Calculated properties

1. Bi3(C2O4)2Cl5 in P1: r²SCAN+D4 ρ 4.64 g/cc, energy relative to competing phases 91 meV/atom
2. MgZrNi2Sb2 in P-4m2: PBE ρ 6.88 g/cc, energy relative to competing phases -85 meV/atom, crystal binding energy relative to isolated atoms 4.38 eV atom⁻¹
3. tetragonal BaCu2As2 in I4/mmm: r2SCAN ρ 6.61 g/cc, energy relative to competing phases 8 meV/atom, crystal binding energy relative to isolated atoms 3.73 eV atom⁻¹, N(E_F) 0.48 per eV per atom
4. orthorhombic perovskite YCoO3: r2SCAN ρ 6.37 g/cc, energy relative to competing phases -10 meV/atom
5. monoclinic MoP2 in C2/m: PBE ρ 5.94 g/cc, energy relative to competing phases 25 meV/atom, crystal binding energy relative to isolated atoms 4.95 eV atom⁻¹, N(E_F) 0.23 per eV per atom
6. CsLaCdTe3 in Cmcm: r2SCAN ρ 5.18 g/cc, energy relative to competing phases -21 meV/atom; vs experiment: density 5.404 g/cm³ (orthorhombic, calculated from X-ray cell)
7. rhombohedral GeSbSe3 in R-3: rev-vdW-DF2 ρ 5.34 g/cc, energy relative to competing phases 2 meV/atom, N(E_F) 0.01 per eV per atom
8. orthorhombic Ni5F12 in Cmmm: r²SCAN+U ρ 4.59 g/cc, energy relative to competing phases 27 meV/atom
9. Mg4NiSiH4 in C2/m: r2SCAN ρ 2.44 g/cc, energy relative to competing phases 42 meV/atom, crystal binding energy relative to isolated atoms 2.80 eV atom⁻¹
10. tetragonal Li4PdZnGe2 in P-4m2: r2SCAN ρ 5.14 g/cc, energy relative to competing phases 0 meV/atom, crystal binding energy relative to isolated atoms 2.92 eV atom⁻¹, N(E_F) 0.24 per eV per atom
11. KRu(SO4)2 in R-3: r2SCAN ρ 3.52 g/cc, energy relative to competing phases -27 meV/atom, crystal binding energy relative to isolated atoms 4.48 eV atom⁻¹
12. monoclinic Cs2CrPS5 in P21: r²SCAN+rVV10 ρ 3.14 g/cc, energy relative to competing phases 150 meV/atom, crystal binding energy relative to isolated atoms 3.63 eV atom⁻¹
13. hexagonal Ta3Ni3BP2 in P-62m: r2SCAN ρ 11.94 g/cc, energy relative to competing phases 168 meV/atom, crystal binding energy relative to isolated atoms 6.25 eV atom⁻¹, N(E_F) 0.78 per eV per atom
14. tetragonal SrMn4O8 in I4/m: PBE+U ρ 4.97 g/cc, N(E_F) 0.19 per eV per atom
15. Ru2NbAl in Fm-3m: PBE ρ 9.04 g/cc, energy relative to competing phases -232 meV/atom, crystal binding energy relative to isolated atoms 6.63 eV atom⁻¹, N(E_F) 0.07 per eV per atom
16. half-Heusler LiInGe: r2SCAN ρ 5.12 g/cc, energy relative to competing phases -90 meV/atom, crystal binding energy relative to isolated atoms 2.95 eV atom⁻¹, N(E_F) 0.00 per eV per atom